{"formula": "Ca3NSb", "sg": "Pm-3m, #221", "xc": "DFT (LDA)", "remark": "doubtful: the gap is so narrow that the bands may be inverted", "directionally averaged hole effective mass (harmonic mean) [mₑ]": 0.130}
{"formula": "PtPdS4", "case": "2D sheet, strained -1.5% along both in-plane axes", "xc": "DFT-PBEsol", "remark": "doubtful", "directionally averaged hole effective mass (harmonic mean) [mₑ]": 2.377}